| Crystal | Symmetry | System | Functional | Remark | Result |
|---|---|---|---|---|---|
| Au2Ba | P6/mmm, hexagonal | - | HSE06 | - | computed bandgap 0.00 eV |
| Zn2Si2P3As | C2, monoclinic | - | PBEsol+D3 | - | computed bandgap 1.19 eV |
| TaFeLaBaO6 | I-4, tetragonal | -2.4% uniaxial strain along [100], other dimensions held | r²SCAN | doubtful: the cells may be in different spin or electronic states, so their differences needn't come from the stated change | average DOS within approximately ±0.2 eV of the Fermi level 0.169 states/eV per atom; largest on-site spin moment 3.507 μ_B |
| Cd2Pb2SSe3 | R3m, rhombohedral | - | LDA+U | - | mh* (harmonic average over directions) 0.649 m_0 |
| CuLaSrS3 | Cmcm, orthorhombic | +0.8% uniaxial strain along [010] | r²SCAN | - | E(ε) − E(0) 0.197 meV/atom; uniaxial stress σ (positive in tension) 0.392 GPa |
| TaF3Cl | Pm-3m | - | LAK | - | enthalpy of formation -2.51 eV per atom |
| La2NiSnO6 | P4/mmm | at 4.5 GPa | LAK | - | magnetic moment 0.20 μ_B/atom |
| Mn2SeTe | Pmmn | +2% biaxial strain in the (001) plane | PBEsol | not the ground state | mean atomic volume 20.2 Å^3/atom |
| Pb4ZnS3Se2 | I4/mmm, tetragonal | - | r²SCAN+rVV10+SOC | doubtful: it includes the strain energy of another functional's geometry | enthalpy of formation -0.56 eV per atom |
| Ni2Ir3Fe | Cmmm, orthorhombic | - | r²SCAN | - | average DOS within approximately ±0.2 eV of the Fermi level 1.059 states/eV per atom; spin polarization near the Fermi level 24.81 %; arithmetic mean of the Voigt and Reuss shear moduli 127.6 GPa; Hill-averaged Young's modulus 331.0 GPa; largest on-site spin moment 3.166 μ_B; Poisson's ratio from the Hill-averaged bulk and shear moduli 0.297 |
| ReWMoNbSe8 | Pmm2, orthorhombic | -0.75% biaxial strain in the (010) plane | HSE06+D3(BJ) | - | average DOS within approximately ±0.4 eV of the Fermi level 0.286 states/eV per atom; E(ε) − E(0) 1.333 meV/atom; half-trace of the in-plane stress tensor (compression negative) -1.577 GPa |
| ZnNi6Hf | P-6m2, hexagonal | - | SevenNet-l3i5 (machine-learned potential) | - | enthalpy of formation -0.33 eV per atom |